Formula	Symmetry	Theory	Remark	Formation energy per atom [eV per atom]
HfGeSi2O8	P3m1	revTPSS	doubtful: it includes the strain energy of another functional's geometry	-2.49
Ge5Si2C	P3m1	SCAN	doubtful: it includes the strain energy of another functional's geometry	0.35